Simulation summary

Cd4MgTe5 in I-4m2, -2% (001) biaxial strain | PET-OMat-S (machine-learned potential) (remark: without LO-TO splitting) | highest phonon wavenumber at q = 0 (without LO–TO splitting): 267 cm^-1
InPd5Sb in P4/mmm | PET-OMat-S (machine-learned potential) (remark: without LO-TO splitting) | highest phonon wavenumber at q = 0 (without LO–TO splitting): 202 cm^-1
PbCaO3 in R-3, cell parameters taken from CaSnO3 | r2SCAN (remark: without LO-TO splitting) | highest phonon wavenumber at q = 0 (without LO–TO splitting): 620 cm^-1
AlLaH6 in Fm-3m | AM05 (remark: without LO-TO splitting) | highest phonon wavenumber at q = 0 (without LO–TO splitting): 1859 cm^-1
marcasite-type FeSe2 in Pnnm | PET-OMAD-S (machine-learned potential) (remark: without LO-TO splitting) | highest phonon wavenumber at q = 0 (without LO–TO splitting): 304 cm^-1
Sc2Br4ICl in Cm | r2SCAN+D3(BJ) (remark: without LO-TO splitting) | highest phonon wavenumber at q = 0 (without LO–TO splitting): 310 cm^-1
Ca2Ba2SiGeS8 in Pm | HSE06 (remark: without LO-TO splitting) | highest phonon wavenumber at q = 0 (without LO–TO splitting): 561 cm^-1
Mg2CdZnS4 in P-4m2 | r2SCAN+D4 (remark: without LO-TO splitting) | highest phonon wavenumber at q = 0 (without LO–TO splitting): 412 cm^-1
Al2Ni3Ca in P6/mmm | SevenNet-l3i5 (machine-learned potential) (remark: without LO-TO splitting) | highest phonon wavenumber at q = 0 (without LO–TO splitting): 404 cm^-1
SnGeSi in C2/m, -1.6% (100) biaxial strain | HSE06 (remark: without LO-TO splitting) | highest phonon wavenumber at q = 0 (without LO–TO splitting): 460 cm^-1
Al2NaS3I in Cm, -2.25% (001) biaxial strain | r2SCAN (remark: without LO-TO splitting) | highest phonon wavenumber at q = 0 (without LO–TO splitting): 498 cm^-1
Mg4CsPAs2 in P4/mmm, (100) in-plane biaxial strain of +2%, no out-of-plane cell relaxation | HSE06 (remark: without LO-TO splitting) | highest phonon wavenumber at q = 0 (without LO–TO splitting): 317 cm^-1
TiZr2S6 in C2/m | rVV10 (remark: without LO-TO splitting) | highest phonon wavenumber at q = 0 (without LO–TO splitting): 332 cm^-1
Ga2BaTe4 in Cccm, cell parameters taken from SrGa2Te4 | HSE06 (remark: without LO-TO splitting) | highest phonon wavenumber at q = 0 (without LO–TO splitting): 244 cm^-1
Ga2AgLiTe4 in I-4, uniaxial [110] strain of +1.2% | PET-OMat-S (machine-learned potential) (remark: without LO-TO splitting) | highest phonon wavenumber at q = 0 (without LO–TO splitting): 298 cm^-1
TeSeO6 in R-3 | r2SCAN (remark: without LO-TO splitting) | highest phonon wavenumber at q = 0 (without LO–TO splitting): 794 cm^-1